Simulation summary

rhombohedral Bi2SeTe2 (space group R-3m), 2D sheet, 1 layer
functional: rev-vdW-DF2
E_vac − E_VBM: 5.53 eV

orthorhombic S2WZr (space group Pmm2), Se_S (next to 4 W and 2 Zr), 6.25% Se
functional: DFT (PBE)
average DOS within approximately ±0.4 eV of the Fermi level: 0.510 states/eV per atom

monoclinic BCsSe3 (space group P2_1/c), (001) surface, 11.8 Å film
functional: PET-OMAD-S (machine-learned potential)
surface energy σ: 0.28 J m-2

tetragonal Al8CuNiZn2 (space group P422)
functional: DFT (PBE)
remark: doubtful: it includes the strain energy of another functional's geometry
E_mix (ref. NiZnAl4 and CuZnAl4, both I422): -7.514 meV/atom

orthorhombic S4SeZn5 (space group Imm2), (100) surface, 5.7 Å film
functional: PBE0@PBE
electron affinity: 3.02 eV

TlMgCl3 (space group P63/mmc)
functional: DFT (PBEsol)
volume per atom: 24.6 Å³ per atom

A15 trivanadium silicide, Ge_Si, 1 in 8
functional: DFT (r2SCAN)
unit-cell edge length a: 4.690 Å
doped-site bond distance d_avg, averaged over the 12 nearest neighbours: 2.654 Å
change in cell volume per atom: 0.468 %

monoclinic BiSb3Se2Te4 (space group Cm), 2D sheet, 1 layer
functional: PBE0@PBE
electron affinity: 3.85 eV

orthorhombic BaCuO3Sr (space group Imm2), (010) surface, 6.0 Å film
functional: DFT (LDA)
average DOS within approximately ±0.2 eV of the Fermi level: 0.363 states/eV per atom

trigonal C6Si3TaTi2 (space group P3m1)
functional: DFT (LDA)
remark: doubtful: it includes the strain energy of another functional's geometry
heat of formation: -0.13 eV per atom

SrB6 (space group Pm-3m), (110) surface, 14.8 Å film
functional: SCAN
workfunction: 4.91 eV
experimental value: SrB6 (Pm-3m): work function 2.67 eV (thermionic emission)

monoclinic NbSSe7W3 (space group Pm)
functional: r2SCAN+D3(BJ)
remark: doubtful: the cell and its end members may not have kept one structure
E_mix (ref. NbW3Se8 and NbW3S8, both Pm): 10.88 meV/atom

tetragonal Au2NiPd (space group P4/mmm), (110) surface, 8.3 Å film
functional: DFT (PBE)
spin polarization P close to the Fermi level: -68.61 %
largest local magnetic moment (spin contribution): 0.658 Bohr magnetons

hexagonal GaN6Sc5 (space group P-6m2), neutral V_N (site 4 of 4), 36-atom cell, from the pure elements
functional: DFT (r2SCAN)
E_f: 2.83 eV

InGaSe3 (space group R3c), (11-20) surface, 6.8 Å film
functional: DFT (r2SCAN)
electron affinity: 5.02 eV

orthorhombic HfGeO4 (hafnium germanate) (space group Cmmm), neutral Ge_Hf, 24-atom cell
functional: HSE06@PBE
calculated widest gap in the density of states around EF: 3.041 eV
calculated energy gap between occupied and unoccupied states: 3.041 eV